First-principles data

Calculations on AgSrAs [P63/mmc, hexagonal] with PET-MAD-S 1.6 (machine-learned potential) yield a bulk modulus B of 52 GPa. With DFT (r2SCAN), we obtain for Eu2In6Cd [P-3m1] a bulk modulus B of 46 GPa. Calculations on SnMg2S4 [Fd-3m, cubic] with MACE-MPA-0 (machine-learned potential) yield a bulk modulus B of 64 GPa. With SevenNet-0 (machine-learned potential), we obtain for MoW6Ta [P4/mmm, tetragonal] a bulk modulus B of 296 GPa. Calculations on Hf2InYO7 [Imma, orthorhombic] (in the unit cell of YInIr2O7) with SevenNet-l3i5 (machine-learned potential) yield a bulk modulus B of 227 GPa. With PET-OMat-S (machine-learned potential), we obtain for ScGd2O2 [I4/mmm, tetragonal] a bulk modulus B of 30 GPa. Calculations on PdTa3 [Cmmm, orthorhombic] with EAM (force field) (remark: doubtful: it relaxed to a cell whose proportions differ from the given one's by over 8%) yield a bulk modulus B of 176 GPa. With DFT (r2SCAN), we obtain for NiMn2PdPt2Ru2 [C2/m, monoclinic] (in the unit cell of Fe2Pt2PdMn2Ni) a bulk modulus B of 200 GPa. With PET-MAD-S 1.6 (machine-learned potential), we obtain for BiLi3S4 [I4/mmm, tetragonal] a bulk modulus B of 46 GPa. With PET-OMAD-S (machine-learned potential), we obtain for MgGeAs2 [I-42d, tetragonal] (at 0.5 GPa) a bulk modulus B of 57 GPa. With hybrid DFT (HSE06), we obtain for NbZr2C2 [Immm] a bulk modulus B of 190 GPa. With SevenNet-0 (machine-learned potential), we obtain for ZrPb2O2Se2 [I4/mmm, tetragonal] a bulk modulus B of 75 GPa.